yttrium scandium gallium nitride (Y2Sc5GaN8) (space group P4/mmm), +2% biaxial strain in the (001) plane, other dimensions held
functional: SevenNet-l3i5 (machine-learned potential)
total energy per atom referenced to zero strain: 12.06 meV/atom
mean in-plane stress σ∥ (positive = tensile): 7.426 GPa

ε-FeSi (space group P213), -1.6% uniaxial strain along [111]
functional: PBEsol
unit-cell edge length a: 4.393 Å
volumetric mass density: 6.575 g/cm³
average nearest-neighbor distance ⟨dNN⟩: 2.256 Å
smallest first-neighbour distance of iron: 2.234 Å
maximum distance from Fe to its first-shell neighbors: 2.716 Å
mean lateral strain ε_lat: 0.366 %
lab value: unstrained FeSi (B20, P213): a = 4.483 Å; unstrained FeSi (P213): density 6.1 g/cm³ (300 K)